Calculated properties

A La_{Hf}-Sc_{Hf} pair in ordered Hf0.5Zr0.5O2 (Pc) (polar orthorhombic phase, Hf and Zr in alternate (001) planes, charge -1, spin 1/2, about C1 symmetry, nucleus: Hf with 7 O at 2.05 to 2.20 Å, 3.12 Å from the atom with the most spin) was studied in r2SCAN on HSE06 geometries (remark: this charge is never the stable one; the isotropic part lacks core polarization), where its isotropic hyperfine coupling constant of ¹⁷⁷Hf equals -8.76 MHz and its dipolar ¹⁷⁷Hf hyperfine coupling constant T (A∥ = a_iso + 2T) equals -0.28 MHz.